Calculated properties

BeCd₄Zn₃Se₈ (Pm) by r²SCAN+D4 => electron effective mass 0.14 m_e
Ba3AsPO8 (R3m), +4.5% uniaxial strain along [0001], other dimensions held by GLLB-SC => electron effective mass 0.55 m_e
ZrWO₅ (Pm), +2% biaxial strain in the (001) plane, other dimensions held by r2SCAN (remark: doubtful) => electron effective mass 0.77 m_e
ordered W₀.₅Mo₀.₅S₂ (R3m) by r²SCAN+rVV10 => electron effective mass 0.60 m_e
LaBiAl₂O₆ (P3̄m1), on the lattice of LaYAl2O6 by r2SCAN => electron effective mass 0.49 m_e
pyrargyrite Ag₃SbS₃ by PW91 => electron effective mass 0.43 m_e
Na2Pd3Se4 (Fddd) by AM05 => electron effective mass 0.42 m_e
MgCaO₂ (R3̄m) by PBE+D3 (remark: doubtful) => electron effective mass 0.72 m_e